Simulation summary

Within HSE, a N–N defect pair (N_{O}–N_{O}) in ZrSiO4 (I41/amd) (charge -1, spin 1/2, about C1 symmetry, nucleus: O with 1 Si at 1.63 Å and 2 Zr at 2.13 to 2.26 Å, 2.81 Å from the atom with the most spin) (remark: this charge is never the stable one) is found to have an isotropic ¹⁷O hyperfine coupling a of -3.44 MHz, an axial ¹⁷O hyperfine coupling b (A∥ = a + 2b) of -2.75 MHz, a net spin on the atom (in its Voronoi cell) of 0.014 electrons, a net s spin on the atom (in its PAW sphere) of 0.001 electrons and a net p spin on the atom (in its PAW sphere) of 0.012 electrons.
Within PBEsol ΔSCF on r²SCAN+rVV10 geometries, a surface Co atom (bonded to H and 9 Co, and to Si of the adsorbate; 0.1 Å above the adsorbate-free surface's top heavy atom; one of 6 alike) beside intact adsorbed trisilylamine on bare Co(0001) (coverage 1.19 per nm²) (remark: its lab check passed, but had no case like this; its calibration, in a metal, may not carry over; at best metastable, as a reacted form is lower; about the mean of a spin-split line) is found to have a core-level Co 2p3/2 binding energy (from the Fermi level, calibrated to one measured line) of 778.36 eV.
a regular Sn-O bond near the interface of amorphous SiO2 on rutile SnO2(101) (0.8 Å into the rutile SnO2 from interface 1, total charge 0, reaction: Sn-O + H2 → Sn-H + H-O) was studied in HISS (remark: one path at one site in one model; the bonds that change differ from those named; not checked against measurements), where its energy of the initial state relative to the neutral site alone and H2 in the gas equals 2.03 eV, its energy of the transition state relative to the neutral site alone and H2 in the gas equals 2.84 eV and its energy of the final state relative to the neutral site alone and H2 in the gas equals 1.11 eV.
Within rev-vdW-DF2, the band of the antisymmetric C-H stretch of CH3 bonded to Si (6 modes per cell) at the reacting site after the step O-H* + SiMe3(NMe2) → O-SiMe3* + HNMe2 on α-quartz SiO2(10-10), vicinal silanol density 7.6 nm⁻² (1.3 nm² cell) (remark: the product may have lower forms) is found to have a mean length of the stretching bonds of 1.102 Å.
An O atom (bonded to 4 In; 3.54 Å from the defect) at an O vacancy (charge +2; the missing O was bonded to 4 In; nearest metals In at 2.3 Å, In at 2.7 Å, In at 2.7 Å, In at 2.9 Å and In at 3.5 Å) in indium zinc oxide (amorphous, 5 In per 1 Zn) was studied in r²SCAN (remark: such values missed their lab check; a learned potential made the glass; includes a lasting rearrangement of the glass), where its quadrupole coupling C_Q of ¹⁷O equals -1.53 MHz and its field-gradient asymmetry η equals 0.56.
Within r²SCAN, Zr migration by the vacancy mechanism in ScAl (Pm-3m) (on Sc's site, paired with a vacancy of Sc) is found to have a Bader charge of Zr (in the lowest state) of 0.76 e, a magnetic moment of Zr (in the lowest state) of 0 μB, a relaxation volume (in the lowest state) of -11.4 Å³, a shortest Zr-Al distance (in the lowest state) of 2.95 Å and a shortest Zr-Sc distance (in the lowest state) of 3.31 Å.
the bcc Mo Σ19 (116)[1-10] symmetric tilt grain boundary containing Fe (one solute atom per 0.61 nm²) was studied in RPBE (remark: only its sign in r2SCAN was checked against measurements), where its Rice-Wang change in the work of separation per solute atom (negative if embrittling) (solute at its most stable site on either fracture surface) equals 0.21 eV.
gaseous Ga(AsH3) (name: (arsine)gallium) was studied in binary-encounter-Bethe (BEB) theory on G0W0 levels//ωB97X-D3(BJ) (remark: not checked against measurements), where its total electron-impact ionization cross section at 8 eV equals 1.14 Å², its total electron-impact ionization cross section at 10 eV equals 1.95 Å², its total electron-impact ionization cross section at 12 eV equals 2.86 Å², its total electron-impact ionization cross section at 15 eV equals 4.38 Å², its total electron-impact ionization cross section at 20 eV equals 6.65 Å² and its total electron-impact ionization cross section at 30 eV equals 9.10 Å².
Within PBEsol at r²SCAN's lattice, an O–O defect pair (O_{i}–O_{i}) in polar orthorhombic HfO2 (Pca21) (charge 0, at a 3-fold site of O, C1 symmetry, local vibrational mode: the highest of 2, mainly a stretch of O-O) (remark: its lab check passed, but had no case like this) is found to have a harmonic wavenumber of 909 cm-1.
Within DD-r²SCAN, a Ca–vacancy defect pair (Ca_{Ga}–V_{Ga}) in beta-Ga2O3 (in its lowest form at each charge) (remark: not checked against measurements) is found to have a relaxation volume (charge -1, Fermi level at the valence band top) of 10.7 Å³ and a relaxation volume (charge -1, Fermi level at the conduction band bottom) of 3.6 Å³.
Interstitial Cu at the P core of the 60° perfect dislocation in InP (F-43m) (Burgers vector 1/2⟨110⟩, line along ⟨110⟩, glide plane (111), core structure: glide set, with a 5/7 ring and a single period, one defect per 16.7 Å of line) was studied in r²SCAN, where its distance from Cu to its nearest atom (in the bulk, charge +1) equals 2.38 Å and its Löwdin charge of Cu (in the bulk, charge +1) equals 0.81 e.
A C atom (bonded to O and Co, and to Co of the surface) of intact adsorbed Co2(CO)8 on bare CoSi2(111), ending in a Si-Co-Si trilayer (coverage 0.91 per nm²) was studied in r²SCAN on r²SCAN+rVV10 geometries (remark: at best metastable, as a reacted form is lower), where its Bader charge of C (ground state) equals 0.31 e, its Bader charge of C (with the core hole, counting its charge) equals -0.36 e and its adsorbate's gain of Bader electrons with the core hole (which overstates the charge transfer) equals 1.11.
A C atom (in CH3O2; bonded to 2 H and 2 O) of reacted HCOOH (turned into CH3O2 (with H from the slab, on Si)) on Si(110) slab with every first-layer Si singly terminated by H (coverage 0.80 per nm²) was studied in r²SCAN ΔSCF on r²SCAN+rVV10 geometries (remark: other products may be lower), where its core-level C 1s binding energy (from the vacuum level of the adsorbate-free surface, calibrated to one measured line) equals 292.63 eV.
A Ga atom (neighbours O at 1.79, 1.86, 1.87 and 1.92 Å; nearest metal In at 3.02 Å; 3.35 Å from the defect) at interstitial H (charge +1; as a hydroxyl; nearest metals Ga at 2.4 Å, Ga at 2.6 Å, Ga at 2.8 Å, In at 3.1 Å and Zn at 3.1 Å) in amorphous In-Ga-Zn oxide (In:Ga:Zn = 2:1:1) was studied in LAK ΔSCF on r²SCAN geometries (remark: not checked against measurements; a learned potential made the glass; without the cell's charged background, about 0.2 eV higher per unit of positive charge), where its core-level Ga 2p binding-energy shift (relative to its element's mean in the defect-free film) equals 0.10 eV.
an In adatom on Ag(111) was studied in r²SCAN+rVV10 (remark: this method missed its lab check on metal adatoms), where its adsorption energy from the free atom (negative if bound) equals -2.413 eV.
The reaction Sn-O + H2O → Sn-OH + H-O of one molecule with one Sn-O bond in SnO2 in non-crystalline form (at one 2.22 Å bond picked as typical, with the attacked Sn bonded to 7 O, and the leaving O to 3 Sn at angles of 113° and 139° to the bond) was studied in transition-state theory on r²SCAN+rVV10 (remark: not checked against measurements; a learned potential made the glass; other bonds change too; may be several orders of magnitude too high; the search is unsure in glasses with a metal; the attacked bond doesn't fully break; no tunnelling or back reaction), where its log10 of the rate constant in s⁻¹ (once the molecule is beside the bond, 25 °C) equals -10.0 and its log10 of the rate per bond in s⁻¹ (in equilibrium with the gas at 1 bar, 25 °C) equals -29.8.